First-principles data

Task: estimate the PBEsol result for Pd2In3 [P-3m1] (-2.4% biaxial strain in the (0001) plane) (remark: doubtful).
Answer: strain energy E_s 15.01 meV atom⁻¹

Task: estimate the SevenNet-0 (machine-learned potential) result for Nb5W4Co [P4/mmm, #123] (-1.5% equibiaxial strain in (100)) (remark: not the ground state).
Answer: strain energy E_s 4.380 meV atom⁻¹ and half-trace of the in-plane stress tensor (compression negative) -2.720 GPa

Task: estimate the PET-MAD-S 1.6 (machine-learned potential) result for RuIr3O8 [Immm, #71] (-1% equibiaxial strain in (100)).
Answer: strain energy E_s 2.872 meV atom⁻¹ and half-trace of the in-plane stress tensor (compression negative) -4.458 GPa

Task: estimate the PET-OMat-S (machine-learned potential) result for La5PSb4 [I4/mmm] (+3.6% biaxial strain in the (001) plane, other dimensions held).
Answer: strain energy E_s 33.94 meV atom⁻¹ and half-trace of the in-plane stress tensor (compression negative) 4.061 GPa